DFT results

r2SCAN meta-GGA gives Ga5P3Se2S (Pmm2) a largest longitudinal component of the piezoelectric stress tensor in any direction of 0.23 C/m², an effective d33 along the optimum direction of 2.0 pC/N, a largest shear piezoelectric strain coefficient of 4.9 pC/N, an abs(dh) of 1.0 pC/N, a longitudinal g_max of 21.2 mV m/N and a max. thickness-mode k² of 0.4 %.